First-principles data

Crystal  Case  Functional  E_ZPE [eV]  Harm. freq. [cm-1]
gaseous IrBr⁺  quartet, cation of: iridium monobromide  ωB97X-D3(BJ)  0.021  333